Calculated properties

With HSE06 hybrid DFT, we obtain for ordered Na0.5Li0.5HgI3 (Cm, #8) (remark: doubtful: it includes the strain energy of another functional's geometry) a mixing energy relative to NaHgI3 and LiHgI3 in the C2/m structure of 2.809 meV/atom.